First-principles data

## bare Pd(111) surface, surface Pd atom (bonded to 9 Pd, and to Cl of the adsorbate; level with the adsorbate-free surface's top heavy atom; one of 6 alike) beside reacted Cl2 (split into 2 × Cl (on Pd)), coverage 0.95 per nm²
RPBE ΔSCF on r²SCAN+rVV10 geometries results
remark: other products may be lower
Pd 3d5/2 core-level binding energy (CLBE, Fermi-level reference, aligned to one measured peak): 335.00 eV
Pd 3d5/2 CLS relative to the substrate component: -0.08 eV